Computed values

Task: estimate the DFT-PBE result for a 2D slab of HfSnS2Se2 (uniaxial ΔL/L0 = +2% along the in-plane direction orthogonal to a shortest lattice vector) (remark: doubtful).
Answer: workfunction 6.2 eV

Task: estimate the DFT (r2SCAN) result for a 2D slab of WReS3Se (remark: doubtful).
Answer: workfunction 4.5 eV